First-principles data

HSE06 gives an O vacancy with 2 N in place of 2 O beside it near the interface of amorphous Al2O3 on bixbyite In2O3(001) (0.0 Å into the bixbyite In2O3 from interface 1) (remark: one site in one model; the defect moves or rebonds away from this site; this method missed its lab check) an isotropic N-14 hyperfine coupling of the atom with the most spin (charge state +1) of 21.9 MHz.
HSE06-D3(BJ)//r2SCAN+rVV10 predicts that the reaction O-H* + AlMe2(OiPr) → O-AlMe2* + iPrOH (AlMe2(OiPr) = isopropoxodimethylaluminium) at a full inhibitor layer of acetic acid (bound by AcOH + OH* → C2H3O2* + H2O; 5.4 per nm²) on amorphous Al2O3 with 7.2×10¹⁴ OH/cm² (1.11 nm² cell) (remark: not checked against measurements; one patch of a glass that a learned potential made; the reference layer relaxed to a lower form; the slab has a lower form) has a transition-state energy (relative to the separated reactants) of 1.02 eV, an activation barrier (from the adsorbed state) of 2.47 eV, a shift of the transition-state energy by the inhibitor (inhibited less uninhibited surface, each at its best site) of 3.43 eV, a reaction energy (from the separated reactants to the adsorbed products) of 0.57 eV and a reaction energy (from the separated reactants to the separated products) of 0.33 eV.